{"formula": "Al5Ga2P7", "sg": "R3m", "xc": "DFT-r2SCAN", "theoretical E_gap [eV]": 1.82}
{"formula": "Ti2NiCo6Si2", "sg": "P3m1", "xc": "SevenNet-l3i5 (machine-learned potential)", "elastic stiffness constant C44 [GPa]": 43.30, "Poisson's ratio (Hill)": 0.374, "v_L (polycrystal) [km/s]": 5.727, "polycrystalline transverse sound velocity [km/s]": 2.571, "Debye temperature from elastic wave velocities [K]": 376.8}